DFT results

Formula  Space group  Theory  Calculated VBM–CBM gap [eV]
ZnHfWO6  Pbcn  r2SCANh  4.65